r²SCAN+rVV10 gives Cs2AgGeCl5 (Cmc2_1) a formation energy per atom of -1.50 eV/atom.

r2SCAN gives NaBr2F8 (I422) a magnetic moment per atom of 0.09 Bohr magnetons per atom.

r²SCAN+rVV10 shifted to the HSE06 gap predicts that PtS2Cl6 (P-1) has a static index of refraction (electronic only) of 2.13, an optical dielectric constant of 4.54, a refractive index at 589 nm of 2.24, a long-wavelength birefringence of 0.274, an optical anisotropy Δn (589 nm) of 0.313 and an Abbe no. of 12.

r2SCAN gives KNbO(P2O7) (P2_1/c) an average QTAIM charge of K of 0.91 e, an average QTAIM charge of Nb of 2.91 e, an average QTAIM charge of P of 3.89 e and an average QTAIM charge of O of -1.45 e.